Compound	Space group	Theory	r2SCAN band gap without spin-orbit coupling [eV]
GaPTeS3	P1	DFT-r2SCAN	1.61
(NH3)2·H2O	P21/c	DFT-r2SCAN	5.19
Cs3TlW2S8	P-3m1	DFT-r2SCAN	2.14
SnTa2O6	C2/m	DFT-r2SCAN	2.50
Li3Sc3GeS8	R-3m	DFT-r2SCAN	0.43